Cs2GeSe4 in C2/m; r²SCAN; electronic permittivity by r2SCAN: 4.26